zinc telluride (ZnTe) [Cmcm, No. 63] | r²SCAN+rVV10 | mean interband ε2 from 800 to 2500 nm 1.5